First-principles data

crystal & symmetry & functional & density [g/cm³] & energy above competing phases [meV/atom] & cohesive energy [eV/atom] & states at Fermi level [per eV per atom] \\
\hline
Y5SiS4 & I4/m, tetragonal & r2SCAN meta-GGA & 4.53 & 0 & 5.76 & 0.34 \\